DFT-r2SCAN run on AlGaInP3 [Cm, no. 8], (100) in-plane biaxial strain of -0.75% finished: reciprocal of the direction-averaged inverse hole effective mass = 0.274 m₀
DFT-PBE run on InSc3N4 [C2/m, no. 12], ε_[001] = -1.5%, uniaxial finished: reciprocal of the direction-averaged inverse hole effective mass = 0.533 m₀, strain energy per atom = 2.839 meV per atom, uniaxial stress σ (positive in tension) = -5.099 GPa
DFT-PBE run on Zn2HgCd3Se6 [P3m1, no. 156] (remark: doubtful: the gap is so narrow that the bands may be inverted) finished: reciprocal of the direction-averaged inverse hole effective mass = 0.158 m₀
WC run on Pb8S6SeTe [R-3m], -1% uniaxial strain along [0001] finished: reciprocal of the direction-averaged inverse hole effective mass = 0.117 m₀, strain energy per atom = 0.428 meV per atom, uniaxial stress σ (positive in tension) = -0.492 GPa
DFT (LDA) run on BiCuCl4 [C2/m, no. 12] (remark: doubtful) finished: reciprocal of the direction-averaged inverse hole effective mass = 2.022 m₀
DFT-r2SCAN run on MgGaAlSe4 [I-4], at 1 GPa finished: reciprocal of the direction-averaged inverse hole effective mass = 0.691 m₀
rVV10 run on AlGaIn4P6 [Cm, no. 8], ε_[100] = -1.5%, uniaxial finished: reciprocal of the direction-averaged inverse hole effective mass = 0.179 m₀
r2SCAN+D4+SOC run on AgThCuS3 [Cmcm], on the lattice of KThCuS3 (remark: doubtful) finished: reciprocal of the direction-averaged inverse hole effective mass = 1.038 m₀